Task: estimate the GGA-PBE result for Gd2FeC2Br in Amm2.
Answer: V/N 18.4 Å3/atom

Task: estimate the r²SCAN result for La3Co2N3 in I4/mmm.
Answer: V/N 17.1 Å3/atom

Task: estimate the r2SCAN+rVV10 result for TlVO2F2 in P2_1/m.
Answer: ΔEf -2.47 eV/atom

Task: estimate the vdW-DF3-opt2 result for DyAgS2 in R-3m (remark: 4f moments left out).
Answer: net magnetic moment μ 0.00 Bohr magnetons per atom

Q: What does GGA-PBE give for LiLaTe2 in Pnma?
A: The mass per unit volume is 5.34 g/cm3, the ΔE vs. competing phases is 21 meV atom⁻¹ and the cohesive energy Ec is 4.05 eV/atom.

In experiments on InGaP2 (R3m), the band gap is 1.8 eV (spontaneously ordered sample, approximate value).
Task: estimate the HSE06 result for CuPt-ordered InGaP2.
Answer: theoretical bandgap 1.49 eV

Task: estimate the r2SCAN+rVV10 result for Na2LaBiS4 in I-4m2.
Answer: V/N 23.9 Å3/atom

Q: What does r²SCAN give for HgPdF4 in P2_1/c?
A: The maximum local moment m_max is 1.37 μB, the spontaneous magnetization is 0.00 T and the lowest energy among non-FM spin configurations, referenced to FM is -50 meV per magnetic atom.